DFT results

formula & symmetry & method & optical absorption edge at 1 μm⁻¹ (direct transitions only) [eV] & computed absorption onset energy minus bandgap [eV] & optical absorption edge at 10 μm⁻¹ (direct transitions only) [eV] & direct optical absorption coefficient α at λ = 589 nm [per μm] & η$_{max}$ of an ideal 0.5 μm thick solar cell (direct transitions only) [%] \\
\hline
Ti$_{2}$O(PO$_{4}$)$_{2}$ & No. 2 & r2SCAN shifted to the HSE06 gap & 4.86 & 0.06 & 5.05 & 0.00 & 0.0 \\
Cs4Cu6S5 & P31m & r2SCAN+rVV10 shifted to the HSE06 gap & 3.17 & 0.22 & 3.35 & 0.00 & 2.7 \\
PbSO$_{3}$ (lead sulfite) & No. 11 & r2SCAN shifted to the HSE06 gap & 4.46 & 0.01 & 4.89 & 0.00 & 0.0 \\
NaBe$_{2}$AsH$_{2}$ & No. 11 & r2SCAN shifted to the HSE06 gap & 3.68 & 0.26 & 4.10 & 0.00 & 0.6 \\
ordered Rb$_{0.5}$K$_{0.25}$Na$_{0.25}$I & No. 10 & r2SCAN+rVV10 shifted to the HSE06 gap & 4.79 & 0.02 & 5.65 & 0.00 & 0.0 \\
C$_{8}$H$_{16}$N$_{6}$O$_{6}$S$_{2}$ & No. 2 & r2SCAN+rVV10 shifted to the HSE06 gap & 5.35 & 0.02 & 5.35 & 0.00 & 0.0 \\
KInSi2O6 & C2/c & r2SCAN shifted to the HSE06 gap & 5.67 & 0.17 & 7.06 & 0.00 & 0.0 \\
Cd$_{2}$(PO$_{4}$)(OH) & No. 2 & r2SCAN shifted to the HSE06 gap & 4.82 & 0.75 & 6.04 & 0.00 & 0.0 \\
C$_{12}$H$_{10}$Cl$_{2}$N$_{2}$O$_{4}$Pd & No. 2 & r2SCAN+rVV10 shifted to the HSE06 gap & 3.58 & 0.85 & 4.12 & 0.00 & 2.7 \\
(NH4)2NaVF6 & C2/m & r2SCAN+U shifted to the HSE06 gap & 7.30 & 3.70 & 7.62 & 0.00 & 0.0 \\
RaSeF$_{6}$ & No. 166 & r2SCAN shifted to the HSE06 gap & 5.63 & 0.04 & 5.67 & 0.00 & 0.0 \\
Al$_{2}$SbSe$_{4}$ & No. 126 & r2SCAN+rVV10 shifted to the HSE06 gap & 2.76 & 0.07 & 2.84 & 0.00 & 7.5 \\
AgGaSiSe$_{4}$ & No. 82 & r2SCAN+rVV10 shifted to the HSE06 gap & 2.95 & 0.15 & 3.40 & 0.00 & 4.8 \\
CsLiCoBr$_{4}$ & No. 11 & r2SCAN+U+rVV10 shifted to the HSE06 gap & 4.06 & 0.36 & 4.79 & 0.00 & 0.1 \\
TlBi$_{2}$ScO$_{6}$ & No. 146 & r2SCAN shifted to the HSE06 gap & 3.83 & 0.21 & 3.83 & 0.00 & 0.2 \\
EuAl$_{2}$Si$_{2}$O$_{8}$ & No. 165 & r2SCAN shifted to the HSE06 gap & 4.61 & 1.64 & 5.01 & 0.00 & 0.1 \\
BaCaWF7 & P21/c & r2SCAN+U shifted to the HSE06 gap & 5.41 & 1.61 & 8.28 & 0.00 & 0.0 \\
RbKMnCl4 & P21/m & r2SCAN+U+rVV10 shifted to the HSE06 gap & 5.66 & 0.35 & 6.61 & 0.00 & 0.0 \\
Mg$_{2}$CoBr$_{6}$ & No. 162 & r2SCAN+U+rVV10 shifted to the HSE06 gap & 3.95 & 0.09 & 4.52 & 0.00 & 0.0 \\
Rb2SbF5 & Cmcm & r2SCAN shifted to the HSE06 gap & 6.24 & 0.12 & 6.33 & 0.00 & 0.0 \\
LaGa(PO4)2 & P-3 & r2SCAN shifted to the HSE06 gap & 7.46 & 0.19 & 7.59 & 0.00 & 0.0 \\
Pb$_{3}$P$_{6}$O$_{6}$N$_{8}$ & No. 147 & r2SCAN shifted to the HSE06 gap & 4.94 & 0.92 & 5.32 & 0.00 & 0.0 \\
MnH2I4 & P-1, triclinic & r2SCAN+U+rVV10 shifted to the HSE06 gap & 3.86 & 0.39 & 4.24 & 0.00 & 0.2 \\
C$_{10}$H$_{13}$NO & No. 4 & r2SCAN+rVV10 shifted to the HSE06 gap & 4.93 & 0.01 & 4.98 & 0.00 & 0.0 \\
C$_{5}$H$_{8}$ClNO$_{3}$ & No. 19 & r2SCAN+rVV10 shifted to the HSE06 gap & 6.17 & 0.13 & 6.30 & 0.00 & 0.0 \\
K$_{2}$(AsF$_{6}$)F$_{2}$ & No. 12 & r2SCAN shifted to the HSE06 gap & 4.61 & 0.27 & 5.33 & 0.00 & 0.0 \\
Na$_{6}$WO$_{6}$ & No. 148 & r2SCAN shifted to the HSE06 gap & 4.65 & 0.16 & 5.08 & 0.00 & 0.0 \\
CsRb$_{2}$CaCl$_{5}$ & No. 71 & r2SCAN+rVV10 shifted to the HSE06 gap & 6.31 & 0.25 & 7.27 & 0.00 & 0.0 \\
K$_{3}$NbO(PO$_{4}$)$_{2}$ & No. 14 & r2SCAN shifted to the HSE06 gap & 4.87 & 0.18 & 5.43 & 0.00 & 0.0 \\
CaMn$_{2}$F$_{6}$ & No. 136 & r2SCAN+U shifted to the HSE06 gap & 6.37 & 1.10 & 7.21 & 0.00 & 0.0 \\
Rb3CrV2O8 & P-3m1 & r2SCAN+U shifted to the HSE06 gap & 4.30 & 0.25 & 4.69 & 0.00 & 0.0 \\
KLi$_{3}$PbO$_{4}$ & No. 2 & r2SCAN shifted to the HSE06 gap & 3.16 & 0.16 & 3.63 & 0.00 & 3.0 \\